* RbTmS2 (0001) covered by LiF (100): r²SCAN+rVV10 with HSE06 band edges (remark: 4f levels left out) valence band offset ΔE_v (positive if lower in RbTmS2) -7.21 eV, conduction band offset ΔE_c (positive if lower in RbTmS2) 1.46 eV
* Ge2As2Te5 (0001) covered by Li2Se (111): r²SCAN+rVV10 with HSE06 band edges valence band offset ΔE_v (positive if lower in Ge2As2Te5) -0.311 eV, conduction band offset ΔE_c (positive if lower in Ge2As2Te5) 2.91 eV
* c-BN (110) covered by Bi2O2Se (112): r²SCAN+rVV10 with HSE06 band edges valence band offset ΔE_v (positive if lower in BN) 2.74 eV, conduction band offset ΔE_c (positive if lower in BN) -2.10 eV
* CrSBr (001) covered by HfS2 (0001): r²SCAN+rVV10 with HSE06 band edges valence band offset ΔE_v (positive if lower in CrSBr) 0.156 eV, conduction band offset ΔE_c (positive if lower in CrSBr) 0.269 eV
* HfS3 (001) covered by PbF2 (110): r²SCAN+rVV10 with HSE06 band edges valence band offset ΔE_v (positive if lower in HfS3) -0.549 eV, conduction band offset ΔE_c (positive if lower in HfS3) 2.94 eV
* MnF2 (100) covered by As2S3 (010): r²SCAN+rVV10 with HSE06 band edges valence band offset ΔE_v (positive if lower in MnF2) 0.770 eV, conduction band offset ΔE_c (positive if lower in MnF2) -1.34 eV
* F-43m ZnTe(110) on P42/mnm MgH2(110): r²SCAN+rVV10 with HSE06 band edges valence band offset ΔE_v (positive if lower in MgH2) 2.49 eV, conduction band offset ΔE_c (positive if lower in MgH2) -0.351 eV
* ZrS3 (001) covered by MgBr2 (0001): r²SCAN+rVV10 with HSE06 band edges valence band offset ΔE_v (positive if lower in ZrS3) -1.26 eV, conduction band offset ΔE_c (positive if lower in ZrS3) 2.24 eV
* CaAgAs (10-10) covered by MgI2 (0001): r²SCAN+rVV10 with HSE06 band edges valence band offset ΔE_v (positive if lower in CaAgAs) -3.81 eV
* PbTi3O7 (001) covered by trigonal La2O3 (0001): r²SCAN+rVV10 with HSE06 band edges valence band offset ΔE_v (positive if lower in PbTi3O7) -0.457 eV, conduction band offset ΔE_c (positive if lower in PbTi3O7) 1.53 eV
* Pm-3m SrTiO3(100) on I4/mmm Sr3Ti2O7(001): r²SCAN+rVV10 with HSE06 band edges valence band offset ΔE_v (positive if lower in Sr3Ti2O7) 0.215 eV, conduction band offset ΔE_c (positive if lower in Sr3Ti2O7) 0.0980 eV
* NaAlF4 (010) covered by RbAlF4 (001): r²SCAN+rVV10 with HSE06 band edges valence band offset ΔE_v (positive if lower in NaAlF4) 1.46 eV, conduction band offset ΔE_c (positive if lower in NaAlF4) 1.82 eV
* SrCaSn (100) covered by SrSe (100): r²SCAN+rVV10 with HSE06 band edges valence band offset ΔE_v (positive if lower in SrCaSn) -2.61 eV, conduction band offset ΔE_c (positive if lower in SrCaSn) -0.286 eV
* BeSe (110) covered by CuAlS2 (110): r²SCAN+rVV10 with HSE06 band edges valence band offset ΔE_v (positive if lower in BeSe) 0.0805 eV, conduction band offset ΔE_c (positive if lower in BeSe) -0.120 eV
* Fm-3m Mg2Si(111) on Fm-3m Li2S(111): r²SCAN+rVV10 with HSE06 band edges valence band offset ΔE_v (positive if lower in Li2S) 2.57 eV, conduction band offset ΔE_c (positive if lower in Li2S) -1.21 eV
* AlP (110) covered by Gd2O3 (110): r²SCAN+rVV10 with HSE06 band edges (remark: 4f levels left out) valence band offset ΔE_v (positive if lower in AlP) -2.59 eV, conduction band offset ΔE_c (positive if lower in AlP) 0.534 eV
* Fm-3m NaCl(100) on P31c Si3N4(10-10), fit 2: r²SCAN+rVV10 with HSE06 band edges valence band offset ΔE_v (positive if lower in Si3N4) -1.69 eV, conduction band offset ΔE_c (positive if lower in Si3N4) -1.15 eV
* AlGaAs2 (001) [zincblende (100)] covered by NaCl (100): r²SCAN+rVV10 with HSE06 band edges valence band offset ΔE_v (positive if lower in AlGaAs2) -3.46 eV, conduction band offset ΔE_c (positive if lower in AlGaAs2) 1.47 eV
* Bi2SiO5 (100) covered by CdF2 (110): r²SCAN+rVV10 with HSE06 band edges valence band offset ΔE_v (positive if lower in Bi2SiO5) -2.42 eV, conduction band offset ΔE_c (positive if lower in Bi2SiO5) -0.937 eV
* Fm-3m NaF(100) on P4mm PbTiO3(100): r²SCAN+rVV10 with HSE06 band edges valence band offset ΔE_v (positive if lower in PbTiO3) -3.46 eV, conduction band offset ΔE_c (positive if lower in PbTiO3) 2.52 eV
* ScF3 (100) covered by Sr3Sn2O7 (100): r²SCAN+rVV10 with HSE06 band edges valence band offset ΔE_v (positive if lower in ScF3) 2.71 eV, conduction band offset ΔE_c (positive if lower in ScF3) -1.96 eV
* orthorhombic BiVO4 (010) covered by MgS (100): r²SCAN+rVV10 with HSE06 band edges valence band offset ΔE_v (positive if lower in BiVO4) 2.06 eV, conduction band offset ΔE_c (positive if lower in BiVO4) 2.35 eV
* Fm-3m MgO(100) on I41/amd HfSiO4(110): r²SCAN+rVV10 with HSE06 band edges valence band offset ΔE_v (positive if lower in HfSiO4) 1.79 eV, conduction band offset ΔE_c (positive if lower in HfSiO4) 1.19 eV
* F-43m AlAs(110) on Fm-3m Ba2MgWO6(100), fit 3: r²SCAN+rVV10 with HSE06 band edges valence band offset ΔE_v (positive if lower in Ba2MgWO6) 3.22 eV, conduction band offset ΔE_c (positive if lower in Ba2MgWO6) 0.915 eV
* Pnma LaLuO3(100) on F-43m InP(110): r²SCAN+rVV10 with HSE06 band edges valence band offset ΔE_v (positive if lower in InP) -2.15 eV, conduction band offset ΔE_c (positive if lower in InP) 3.03 eV
* 4H SiC (11-20) covered by AlGa3N4 (010) [wurtzite (11-20)]: r²SCAN+rVV10 with HSE06 band edges valence band offset ΔE_v (positive if lower in SiC) -1.32 eV, conduction band offset ΔE_c (positive if lower in SiC) -0.726 eV
* NaI (110) covered by TlI (001): r²SCAN+rVV10 with HSE06 band edges valence band offset ΔE_v (positive if lower in NaI) 0.775 eV, conduction band offset ΔE_c (positive if lower in NaI) -1.44 eV
* I-42m Cu2CdSiTe4(001) on Pbcn Rh2S3(100): r²SCAN+rVV10 with HSE06 band edges valence band offset ΔE_v (positive if lower in Rh2S3) 0.148 eV, conduction band offset ΔE_c (positive if lower in Rh2S3) 0.143 eV
* tetragonal ZrO2 (001) covered by monoclinic HfZrO4 (001) [ferroelectric hafnia (100)]: r²SCAN+rVV10 with HSE06 band edges valence band offset ΔE_v (positive if lower in ZrO2) 0.328 eV, conduction band offset ΔE_c (positive if lower in ZrO2) 0.355 eV
* K2PdCl4 (201) covered by Cu2O (110): r²SCAN+rVV10 with HSE06 band edges valence band offset ΔE_v (positive if lower in K2PdCl4) 1.64 eV, conduction band offset ΔE_c (positive if lower in K2PdCl4) 0.540 eV
* NiWO4 (120) covered by trigonal SiO2 (10-10): r²SCAN+rVV10 with HSE06 band edges valence band offset ΔE_v (positive if lower in NiWO4) -1.23 eV, conduction band offset ΔE_c (positive if lower in NiWO4) 2.74 eV
* F-43m ZnSe(111)B on P-3m1 La2O3(0001), fit 2: r²SCAN+rVV10 with HSE06 band edges valence band offset ΔE_v (positive if lower in La2O3) 0.988 eV, conduction band offset ΔE_c (positive if lower in La2O3) -1.94 eV